Calculated properties

Formula, Space group, Method, Formation energy per atom [eV/atom]
Ta₂ReS₄Se₂, P3m1, r2SCAN+D3(BJ), -0.90